Simulation summary

Formula & Space group & System & Method & Remark & Result \\
\hline
C24H56BiI9N4 & P-1 & -1.5% uniaxial strain along [010] & PBEsol & - & total energy per atom referenced to zero strain 0.028 meV per atom; uniaxial stress (tension positive) -0.113 GPa \\
Cr3Si-type triniobium aluminide & - & uniaxial strain ε = -0.5% along [001] & HSE06 & - & volume 17.2 Å3/atom \\
C6H5PO3 & P21/m & at 1 GPa & vdW-DF3-opt1 & doubtful & electron effective mass 2.59 m₀ \\
YCo$_{2}$B$_{2}$ & #70 & - & HISS+SOC & - & density of electronic states g(E) within roughly 0.2 eV on either side of the Fermi level 0.278 states/eV per atom \\